First-principles data

Q: What does r²SCAN give for AlGaNP (space group P3m1, trigonal) ([11-20] axis strained by -2.25%, remaining dimensions unchanged)?
A: The strain energy per atom is 4.994 meV/atom and the uniaxial tensile stress (negative in compression) is -4.900 GPa.

Task: estimate the HSE06 result for Hf2S (space group P63/mmc, hexagonal) (biaxially strained by -1.5% in the (0001) plane).
Answer: strain energy per atom 7.156 meV/atom and mean biaxial stress (tension positive) -4.048 GPa

Task: estimate the vdW-DF-cx result for antifluorite Mg2C (biaxially strained by +1.5% in the (001) plane).
Answer: strain energy per atom 5.113 meV/atom and mean biaxial stress (tension positive) 3.869 GPa

Q: What does Stillinger-Weber (force field) give for Hg4Se3S (space group Amm2, orthorhombic) (uniaxial strain ε = -1.5% along [010])?
A: The strain energy per atom is 1.029 meV/atom and the uniaxial tensile stress (negative in compression) is -0.753 GPa.

Task: estimate the LDA result for GeSe (space group R-3m, rhombohedral) (under +2.4% shear between [1-100] and [11-20]).
Answer: strain energy per atom 1.800 meV/atom and σ_shear 1.070 GPa

Q: What does MACE-MPA-0 (machine-learned potential) give for Ag4NaBr5 (space group I4/mmm, tetragonal) (+1.6% (001) biaxial strain, out-of-plane dimension fixed)?
A: The strain energy per atom is 2.869 meV/atom and the mean biaxial stress (tension positive) is 1.063 GPa.

Q: What does GGA-PBEsol give for LiScBaSSe2 (space group Cmcm, orthorhombic) (biaxially strained by +2% in the (100) plane)?
A: The strain energy per atom is 5.886 meV/atom and the mean biaxial stress (tension positive) is 2.038 GPa.

Task: estimate the r²SCAN result for CaMnSi2O6 (space group R-3) (-3% uniaxial strain along [11-20], other dimensions held) (remark: doubtful: two programs disagree under PBEsol).
Answer: strain energy per atom 7.173 meV/atom

Task: estimate the r²SCAN result for MgMoN2 (space group P63/mmc) (+2.4% biaxial strain in the (11-20) plane, other dimensions held).
Answer: strain energy per atom 21.02 meV/atom and mean biaxial stress (tension positive) 13.96 GPa

Task: estimate the GGA-PBEsol result for BaSe3 (space group P-421m, tetragonal) (uniaxial strain ε = +2.4% along [100]).
Answer: strain energy per atom 1.676 meV/atom and uniaxial tensile stress (negative in compression) 0.822 GPa

Task: estimate the r²SCAN result for BaSbO3 (space group R-3, rhombohedral) (biaxially strained by -0.75% in the (11-20) plane).
Answer: strain energy per atom 1.013 meV/atom and mean biaxial stress (tension positive) -1.565 GPa

Task: estimate the r2SCAN+rVV10 result for PbO (space group Pnma) (-2% biaxial strain in the (100) plane).
Answer: strain energy per atom 3.814 meV/atom and mean biaxial stress (tension positive) -1.698 GPa

Q: What does Stillinger-Weber (force field) give for zinc-blende HgSe ([111] axis strained by -1.5%, remaining dimensions unchanged)?
A: The strain energy per atom is 1.638 meV/atom and the uniaxial tensile stress (negative in compression) is -1.250 GPa.

Task: estimate the SevenNet-0 (machine-learned potential) result for GeSn2 (space group P3m1, trigonal) (uniaxial strain ε = +4.5% along [0001]).
Answer: strain energy per atom 6.482 meV/atom and uniaxial tensile stress (negative in compression) 1.417 GPa

Q: What does WC give for In2AgPSe2 (space group I-4m2, tetragonal) (biaxially strained by +1% in the (001) plane)?
A: The strain energy per atom is 0.908 meV/atom and the mean biaxial stress (tension positive) is 0.547 GPa.

Task: estimate the r2SCAN+rVV10 result for epsilon-InSe (space group P-6m2, hexagonal) (uniaxial strain ε = +1% along [11-20]).
Answer: strain energy per atom 0.539 meV/atom and uniaxial tensile stress (negative in compression) 0.585 GPa